Simulation summary

| Compound | Space group | measured | Theory | Electron effective mass [m_e] |
|---|---|---|---|---|
| PbCdTe2 | P3m1 | - | WC | 0.17 |
| 8H-SiC | - | SiC (α, wurtzite, P63mc): electron mass 0.6 m_e | PBE+D3 | 0.38 |